Simulation summary

- MgMn4O22Si8 (space group P1): r²SCAN+U elastic constant C45 5.2 GPa, elastic constant C46 0.1 GPa, elastic constant C56 -10.7 GPa